Task: estimate the PBE+rVV10L result for lanthanum dodecaboride (Fm-3m).
Answer: D(E) averaged from about 0.4 eV below to about 0.4 eV above EF 0.087 states/eV per atom

Task: estimate the DFT-PBEsol result for Ti2GaAl (Cmmm) (under +0.75% of biaxial strain in the (100) plane ({100} on the underlying tetragonal axes)).
Answer: D(E) averaged from about 0.4 eV below to about 0.4 eV above EF 0.814 states/eV per atom

Q: What does optB88-vdW give for the point defect B_i⁰ in ZrNb3C4 (R-3m) (32-atom supercell)?
A: The D(E) averaged from about 0.4 eV below to about 0.4 eV above EF is 0.327 states/eV per atom.

Task: estimate the DFT-PBE result for the point defect Nb_W (site 2 of 2) in tungsten mononitride (P63/mmc) (1 out of 16) (remark: doubtful: the average over energy may be far from the value at the Fermi level itself, and can even change the other way).
Answer: D(E) averaged from about 0.4 eV below to about 0.4 eV above EF 0.342 states/eV per atom

Task: estimate the DFT-r2SCAN result for the point defect Ga_Al (next to 9 Al and 3 Mo) in MoAl5 (R-3c) (3.33% Ga doping).
Answer: D(E) averaged from about 0.4 eV below to about 0.4 eV above EF 0.230 states/eV per atom

Q: What does DFT-PBE give for Mg6AlSn (P-6m2)?
A: The D(E) averaged from about 0.4 eV below to about 0.4 eV above EF is 0.433 states/eV per atom.

Task: estimate the DFT-PBE result for Ag substituting for Cu (next to 9 Al and 3 Cu) in Cu3Al5 (Pm) (16.7% Ag).
Answer: D(E) averaged from about 0.4 eV below to about 0.4 eV above EF 0.332 states/eV per atom

Task: estimate the DFT-PBE result for the point defect Zn_Ni in nickel monosilicide (Pmmn) (12.5% Zn doping, +0.75% biaxial strain in the (001) plane).
Answer: D(E) averaged from about 0.4 eV below to about 0.4 eV above EF 0.385 states/eV per atom

Q: What does AM05 give for the point defect B_C in NbMoCSi (P3m1) (11.1% B doping) (remark: doubtful: the average over energy may be far from the value at the Fermi level itself, and can even change the other way)?
A: The D(E) averaged from about 0.4 eV below to about 0.4 eV above EF is 0.617 states/eV per atom.

Q: What does DFT-PBEsol give for the point defect V_Al⁰ (14-fold site) in YFe4Al8 (I4/mmm) (26-atom supercell)?
A: The D(E) averaged from about 0.4 eV below to about 0.4 eV above EF is 0.648 states/eV per atom, the spin polarization near the Fermi level is -30.64 %, the net spin magnetic moment per cell is 10.72 μB and the largest local magnetic moment (spin contribution) is 1.520 μB.

Task: estimate the revTPSS result for the point defect Cu_S⁰ in lautite (CuAsS) (24-atom supercell).
Answer: D(E) averaged from about 0.4 eV below to about 0.4 eV above EF 0.169 states/eV per atom

Task: estimate the DFT-PBE result for the point defect Zr_W⁰ in ZrWS2 (Pmm2) (32-atom supercell).
Answer: D(E) averaged from about 0.4 eV below to about 0.4 eV above EF 0.519 states/eV per atom